1. Cd3SSeTe (space group Imm2, No. 44): mTASK hole mass (harmonic mean over directions) 0.359 m_e
2. Sc2SiO5 (space group Cmc21): r²SCAN hole mass (harmonic mean over directions) 1.953 m_e, shear modulus (Hill average) 78.02 GPa, Young's modulus (Hill average) 197.7 GPa, Poisson's ratio (Hill average) 0.267, longitudinal speed of sound in a polycrystal 8.272 km/s
3. N6TiZn3Zr2 (space group C2/m, No. 12): GGA-PBEsol hole mass (harmonic mean over directions) 0.537 m_e, shear modulus (Hill average) 69.33 GPa, Young's modulus (Hill average) 177.8 GPa, Poisson's ratio (Hill average) 0.282, longitudinal speed of sound in a polycrystal 5.948 km/s
4. AlO6Sc3 (space group R-3, No. 148): AM05 hole mass (harmonic mean over directions) 1.991 m_e
5. AuCuI4RbTl (space group C2, No. 5): TASK hole mass (harmonic mean over directions) 3.488 m_e
6. CsORb (space group F-43m, No. 216): GGA-PBEsol hole mass (harmonic mean over directions) 2.344 m_e, shear modulus (Hill average) 6.31 GPa, Young's modulus (Hill average) 17.54 GPa, elastic constant C11 64.85 GPa, elastic constant C12 7.24 GPa
7. Al6As5Sb (space group C222, No. 21): TASK hole mass (harmonic mean over directions) 0.292 m_e
8. GaIn3S2Te2 (space group Cm, No. 8): HSE06+D3(BJ) hole mass (harmonic mean over directions) 0.342 m_e, shear modulus (Hill average) 15.25 GPa, Young's modulus (Hill average) 38.93 GPa, highest zone-centre vibration of the computed cell 307.6 cm⁻¹, Poisson's ratio (Hill average) 0.276
9. Mg6SO3Se2 (space group P1): mBJ hole mass (harmonic mean over directions) 1.191 m_e
10. CaO6Pb2W (space group C2/m, No. 12): GGA-PBEsol hole mass (harmonic mean over directions) 0.773 m_e, shear modulus (Hill average) 35.94 GPa, Young's modulus (Hill average) 97.55 GPa, highest zone-centre vibration of the computed cell 789.1 cm⁻¹, Poisson's ratio (Hill average) 0.357, longitudinal speed of sound in a polycrystal 4.309 km/s
11. Al2AsInP2 (space group I-4m2, No. 119): mTASK hole mass (harmonic mean over directions) 0.319 m_e
12. Rb2CsKAg4Se4 (space group C2/m): r²SCAN hole mass (harmonic mean over directions) 0.178 m_e
13. MgSeSnTe (space group P6_3mc, No. 186): r²SCAN+rVV10 hole mass (harmonic mean over directions) 0.465 m_e
14. Br3Zn (space group C2, No. 5): WC hole mass (harmonic mean over directions) 1.919 m_e
15. Pb3Se4Zn (space group I-42m, No. 121): MS-B86bl hole mass (harmonic mean over directions) 0.561 m_e
16. GeN4SiZn2 (space group I-42m, No. 121): GGA-PBEsol hole mass (harmonic mean over directions) 1.224 m_e, shear modulus (Hill average) 107.3 GPa, Young's modulus (Hill average) 273.1 GPa, elastic constant C11 284.5 GPa, elastic constant C12 169.0 GPa
17. Ga2Te5 (space group C2/m): MGGAC hole mass (harmonic mean over directions) 0.334 m_e
18. AsInS3 (space group Cmc2_1, No. 36): rVV10 hole mass (harmonic mean over directions) 0.800 m_e
19. Rb4BeP2 (space group R-3m): r²SCAN hole mass (harmonic mean over directions) 1.980 m_e
20. MgIn2HfO6 (space group R3): r²SCAN (remark: doubtful) hole mass (harmonic mean over directions) 2.610 m_e
21. Li2TlAs (space group Fm-3m): mTASK hole mass (harmonic mean over directions) 0.064 m_e
22. GaN4PZn2 (space group I-4, No. 82): GGA-PBEsol hole mass (harmonic mean over directions) 0.998 m_e, shear modulus (Hill average) 104.3 GPa, Young's modulus (Hill average) 266.0 GPa, elastic constant C11 288.3 GPa, elastic constant C12 142.8 GPa
23. Sc4SnTe7 (space group P-3m1, No. 164): r²SCAN hole mass (harmonic mean over directions) 0.527 m_e
24. Cl3Cs2Tl (space group Immm, No. 71): AK13 (remark: doubtful) hole mass (harmonic mean over directions) 2.052 m_e